DFT results

formula	symmetry	system	theory	remark	result
Ti in place of one Si atom 3.8 Å below the Co/Si-terminated CoSi2(110) surface	-	-	rev-vdW-DF2	-	height of Ti above the clean surface's top atoms -3.72 Å; displacement of Ti from the lattice site 0.08 Å; distance from Ti to the nearest Co 2.36 Å; distance from Ti to the nearest Si 2.69 Å; Bader charge of Ti 1.25 e; largest displacement of a host atom 0.13 Å
amorphous Al2O3 surface with an OH density of 7.2 nm⁻²	-	reaction O-H* + MoCl5 → O-MoCl4* + HCl at a full inhibitor layer of pyrrole (bound by pyrrole + OH* → C4H4N* + H2O; 2.7 per nm²), 1.11 nm² cell	r²SCAN+rVV10	not checked against measurements; one patch of a glass that a learned potential made; the separated products may be too high; the slab has a lower form	reaction energy (from the separated reactants to the separated products) -0.45 eV
the gas-phase dissociative electron attachment e⁻ + Se(OEt) → Se + OEt⁻	-	-	r²SCAN-D4//ωB97X-D3(BJ)	not checked against measurements	thermochemical threshold energy at 0 K 0.83 eV
the aqueous cleavage of the Ge-Si bond of Ge(OSiH3)3-SiH3 (a cluster model of SiGe under its native oxide) by water	-	3 further explicit waters, in pure water, direct path with no adduct	PBE0-D3(BJ)/SMD//B3LYP-D4	this method missed its lab check	Gibbs energy of the reactant complex relative to the separated reactants (25 °C) 21.6 kJ/mol; Gibbs energy of the transition state relative to the separated reactants (Ge-O forms, Ge-Si breaks and H transfer, 25 °C) 172.7 kJ/mol; Gibbs energy of the product complex relative to the separated reactants (25 °C) 19.2 kJ/mol
Ge	Fd-3m	1/6[11-2](111) slip, in the glide set, with 2×10²⁰ free electrons per cm³	r²SCAN	not checked against measurements	unstable stacking fault energy (relaxed only along the normal) 1685 mJ/m²; fraction of the slip at the energy's maximum (relaxed only along the normal) 0.5; greatest restoring stress (relaxed only along the normal) 23.90 GPa; fault energy after the whole slip (relaxed only along the normal) 77.6 mJ/m²
interstitial O in amorphous In-Zn oxide (In:Zn = 1:1)	-	at a site where it rests at charge 0 as a peroxide ion, with O bonded to Zn at 2.04 Å, In at 2.21 Å, Zn at 2.27 Å, and O bonded to Zn at 2.07 Å, In at 2.17 Å, Zn at 2.28 Å	r²SCAN	a learned potential made the glass; not checked against measurements, and a related check on crystals missed; a single hole may be bound too weakly; one site in one model	transition level below conduction band (0/-1) 0.36 eV; transition level above valence band (0/-1) 0.51 eV
O⁻ + CrF2⁺ ion-pair channel of gas-phase CrOF2 under electron impact	-	-	ωB97M-V//ωB97X-D3(BJ)	not checked against measurements; unsure, as CCSD(T) disagrees	thermochemical threshold energy at 0 K 12.85 eV
reduced-density amorphous InGaZnO4 (ρ = 5.24 g cm⁻³)	-	O atom (bonded to 2 Ga and 2 Zn; to 2 Ga and 1 Zn without the defect; 2.88 Å from the defect) at an O vacancy (charge 0; the missing O was bonded to 1 In, 1 Ga and 1 Zn; nearest metals In at 1.4 Å, Ga at 1.4 Å, Zn at 2.6 Å, Zn at 3.4 Å and Zn at 3.5 Å)	HSE06 on r²SCAN geometries	such values missed their lab check; a learned potential made the glass	quadrupole coupling C_Q of ¹⁷O 3.80 MHz
amorphous mixed oxide of indium, gallium and zinc in the atomic proportions 2:1:1	-	O atom (neighbours In at 2.17 Å (which has 5 O), In at 2.22 Å (6 O), In at 2.27 Å (6 O), In at 2.28 Å (6 O); 4.55 Å from the defect) at an O vacancy holding one H (charge 0; as H on metal; the missing O was bonded to 1 In, 1 Ga and 1 Zn; nearest metals Zn at 2.0 Å, Ga at 2.2 Å, In at 2.2 Å, Ga at 3.0 Å and Zn at 3.5 Å)	LAK on r²SCAN geometries	not checked against measurements; a learned potential made the glass; the structure isn't a minimum in HSE06; it may ionize in a larger cell; this form is never the stable one in HSE06	isotropic ¹⁷O hyperfine coupling -30.1 MHz; principal ¹⁷O hyperfine value (smallest in size) -23.8 MHz; principal ¹⁷O hyperfine value (middle in size) -24.0 MHz; principal ¹⁷O hyperfine value (largest in size) -42.5 MHz
polar orthorhombic Hf0.5Zr0.5O2 (space group Pca2₁)	-	(111) film at -3% biaxial strain, one quasi-random Hf16Zr16O64 cell, uniform polarization reversal through the tetragonal structure	r²SCAN	the same calculation in r2SCAN+rVV10 missed its lab check; the tetragonal structure is distorted; real films switch at far lower fields	intrinsic coercive field from the path's steepest slope (forward) 13.7 MV/cm; intrinsic coercive field from the path's steepest slope (backward) 11.6 MV/cm
CHCHCHCHCHC(ads) → CCHCHCHCHC(ads) + H(ads) on the Rh(111) surface	-	-	r²SCAN+rVV10//rev-vdW-DF2	the same calculation in rev-vdW-DF2 missed its lab check; the slab's lower magnetic state isn't used	activation barrier from the adsorbed reactant 0.35 eV
BuPO3H2 adsorbed on bare Cu2O(111)	-	coverage 0.81 per nm², intact	RPBE-D3//r²SCAN+rVV10	not checked against measurements	adsorption energy (negative if bound) -2.40 eV
amorphous HfO2 surface with an OH density of 6.7 nm⁻²	-	reaction O-[C3H9Si]* + Hf(NMe2)4 → O-Hf(NMe2)3* + [C3H9Si]NMe2 (Hf(NMe2)4 = tetrakis(dimethylamido)hafnium) at a full inhibitor layer of (diethylamino)trimethylsilane (bound by SiMe3(NEt2) + H* → SiC3H9* + C4H11N; 2.5 per nm²), less one molecule per cell,, 1.19 nm² cell, gas at 10 Pa	transition-state theory on optB88-vdW//r²SCAN+rVV10	not checked against measurements; an unconfirmed saddle; one patch of a glass that a learned potential made; other bonds change too; with estimated vibrations	log10 of the net rate per site in s⁻¹, ignoring competing reactions (150 °C) -11.7; log10 of the net rate per site in s⁻¹, ignoring competing reactions (250 °C) -10.8; log10 of the net rate per site in s⁻¹, ignoring competing reactions (350 °C) -10.3
monolayer of MoS2	-	one impact of a neutral 25 eV H atom, incident along the normal, on a line that passes 1.44 Å from S at the top and 1.89 Å from S at the top, slab at 0 K, at the moment of the greatest force on the projectile	PBEsol on r²SCAN geometries	not checked against measurements; one trajectory, not a mean	potential energy (relative to the slab at rest and the projectile far away) 0.33 eV
Ga2O3 (amorphous)	-	Ga atom (bonded to 4 O; 3.65 Å from the defect) at an O vacancy holding two H (charge 0; as two H on metals; the missing O was bonded to 4 Ga; nearest metals Ga at 1.8 Å, Ga at 2.1 Å, Ga at 2.2 Å, Ga at 2.3 Å and Ga at 3.2 Å)	r²SCAN	not checked against measurements; a learned potential made the glass; with the core hole its sign may differ	initial-state Ga 1s binding-energy shift (relative to its element's mean in the defect-free film) 0.28 eV; initial-state Ga 1s binding-energy shift (relative to the same atom without the defect) 0.02 eV
reaction Ru(EtCp)(dmpd)* + O* → Ru(dmpd)* + cyclo[C(CH2CH3)(O)CHCHCHCH]* on Ru(10-15)	-	dmpd: 2,4-dimethylpentadienyl	harmonic transition-state theory on rev-vdW-DF2	this method missed its lab check on barriers; the saddle is only one stage's, and another may be higher; a lower path, on which other bonds change too, may exist; the barrier may be far too high, as the path may not begin at the reactant's lowest pose; DFT didn't follow the whole path	log10 of the forward rate constant in s⁻¹ (200 °C, per site at unit coverages) -16.0; log10 of the forward rate constant in s⁻¹ (300 °C, per site at unit coverages) -11.0; log10 of the forward rate constant in s⁻¹ (400 °C, per site at unit coverages) -7.5; log10 of the backward rate constant in s⁻¹ (300 °C, per site at unit coverages) -13.5